Formula, Symmetry, System, Method, Result
Sn5GeSi3C, Cm, "-4.5% biaxial strain in the (001) plane, other dimensions held", SOGGA, "density of states within about 0.2 eV of the Fermi level 0.078 states/eV per atom; energy relative to the unstrained cell 54.23 meV/atom; mean in-plane stress, positive in tension -8.581 GPa"
Al3 Ir2, "P-3m1, trigonal", -, r2SCAN, volume 15.5 Å³ per atom